Simulation summary

At the DFT-HSE06 level, an Ir$_\text{In}$ center in bixbyite In$_2$O$_3$ (Ia-3, no. 206) (charge +3, spin 3/2, on the In site with 6 O at a mean 2.18 Å, about S6 symmetry, nucleus: In with 6 O at 2.11 to 2.27 Å, 3.88 Å from the atom with the most spin, mean of 6 alike) (remark: the isotropic part lacks core polarization) shows a principal ¹¹⁵In hyperfine value (smallest in size) of -6.17 MHz, a principal ¹¹⁵In hyperfine value (middle in size) of -7.77 MHz and a principal ¹¹⁵In hyperfine value (largest in size) of -7.94 MHz. At the DFT-HSE06 level, Mg on In's site next to a vacancy of P in zinc-blende InP (F-43m) (charge +1, spin 1/2, about C3v symmetry, nucleus: In with 4 P at 2.55 to 2.59 Å, 4.02 Å from the atom with the most spin, mean of 6 alike) (remark: this charge is never the stable one; the isotropic part lacks core polarization) shows a principal ¹¹⁵In hyperfine value (smallest in size) of 39.5 MHz, a principal ¹¹⁵In hyperfine value (middle in size) of 40.2 MHz and a principal ¹¹⁵In hyperfine value (largest in size) of 47.3 MHz.